Computed values

1. ZrOS(100) deposited on Sr<sub>3</sub>Sn<sub>2</sub>O<sub>7</sub>(100): r2SCAN+rVV10 with HSE06 band edges valence-band offset (ZrOS minus Sr<sub>3</sub>Sn<sub>2</sub>O<sub>7</sub>) 1.35 eV, conduction-band offset (ZrOS minus Sr<sub>3</sub>Sn<sub>2</sub>O<sub>7</sub>) 0.70 eV
2. CsO(010) deposited on BaAgP(11-20): r2SCAN+rVV10 with HSE06 band edges valence-band offset (CsO minus BaAgP) -1.33 eV, conduction-band offset (CsO minus BaAgP) 1.16 eV
3. InI(001) deposited on hexagonal MoTe<sub>2</sub>(0001): r2SCAN+rVV10 with HSE06 band edges valence-band offset (InI minus MoTe<sub>2</sub>) 0.29 eV, conduction-band offset (InI minus MoTe<sub>2</sub>) 0.50 eV
4. CuBr(110) deposited on MgSiAs<sub>2</sub>(110): r2SCAN+rVV10 with HSE06 band edges (remark: this method missed its lab check) valence-band offset (CuBr minus MgSiAs<sub>2</sub>) 0.26 eV, conduction-band offset (CuBr minus MgSiAs<sub>2</sub>) 0.69 eV
5. Ia-3 Lu2O3(100) on Pmc21 ScAlN2(010) [wurtzite (10-10)]: r2SCAN+rVV10 with HSE06 band edges valence-band offset (Lu<sub>2</sub>O<sub>3</sub> minus ScAlN<sub>2</sub>) -1.17 eV, conduction-band offset (Lu<sub>2</sub>O<sub>3</sub> minus ScAlN<sub>2</sub>) 0.34 eV
6. Ca<sub>2</sub>Ta<sub>2</sub>O<sub>7</sub>(100) deposited on RbCl(100): r2SCAN+rVV10 with HSE06 band edges valence-band offset (Ca<sub>2</sub>Ta<sub>2</sub>O<sub>7</sub> minus RbCl) 0.53 eV, conduction-band offset (Ca<sub>2</sub>Ta<sub>2</sub>O<sub>7</sub> minus RbCl) -2.05 eV
7. AlInAs<sub>2</sub>(100) [zincblende (110)] deposited on GaAs(110): r2SCAN+rVV10 (remark: not checked against measurements) valence-band offset (AlInAs<sub>2</sub> minus GaAs) -0.10 eV, conduction-band offset (AlInAs<sub>2</sub> minus GaAs) 0.11 eV
8. P63mc CdS(11-20) on I-42d CuInS2(101): HSE (remark: this method missed its lab check) valence-band offset (CdS minus CuInS<sub>2</sub>) -1.08 eV, conduction-band offset (CdS minus CuInS<sub>2</sub>) -0.08 eV [observed: the interface of CdS with CuInS2: valence band offset 0.6 eV (in size, core-level XPS)]